α-cristobalite SiO2(101) with 4.9 single silanols per nm², band of the torsion of OH bonded to Si (one mode per cell) at the reacting site before the step O-HfI3* + NH3 → O-HfI2(NH2)* + HI (earlier: HfI4 binds at O-H and loses I as HI), 1.6 nm² cell
functional: GGA-PBEsol
remark: such values missed their lab check in r2SCAN+rVV10
band position (harmonic approximation): 477 cm⁻¹